Computed values

- amorphous In-Zn oxide (In:Zn = 2:1), In atom (bonded to 6 O; 3.99 Å from the defect) at an O vacancy (charge 0; the missing O was bonded to 1 In and 3 Zn; nearest metals Zn at 1.9 Å, In at 2.2 Å, Zn at 2.3 Å, Zn at 2.3 Å and In at 3.3 Å): HSE06 on r2SCAN geometries (remark: such values missed their lab check, which had only other elements; a learned potential made the glass; includes a lasting rearrangement of the glass) quadrupole coupling C_Q of ¹¹⁵In 225 MHz
- amorphous In-Zn oxide (In:Zn = 5:1), In atom (with a share of the trapped electrons; neighbours O at 2.19, 2.25, 2.26 and 2.29 Å; nearest metal In at 2.95 Å; 4.56 Å from the defect) at an O vacancy holding one H (charge -1; as H on metal; the missing O was bonded to 3 In; nearest metals In at 1.8 Å, In at 2.1 Å, In at 2.4 Å, In at 3.4 Å and In at 3.6 Å): HSE06 on r2SCAN geometries (remark: such values missed their lab check, which had only other elements; a learned potential made the glass; it may ionize in a larger cell; metals trap two of the electrons, and in HSE06 such forms are almost never as stable as charge +1) quadrupole coupling C_Q of ¹¹⁵In -237 MHz, field-gradient asymmetry η 0.20